{"formula": "clean Ta(110)", "case": "surface Ta atom (bonded to 10 Ta, and to Si of the adsorbate; level with the adsorbate-free surface's top heavy atom) beside the adsorbed product of the step SiH2Cl2 → SiH2Cl* + Cl*, coverage 0.81 per nm²", "xc": "r2SCAN+rVV10", "remark": "the product may have lower forms", "min. Ta-Ta bond distance [Å]": 2.79, "largest bonded Ta–Ta distance [Å]": 3.37, "substrate–adsorbate bond distance d(Ta–Si) [Å]": 2.67}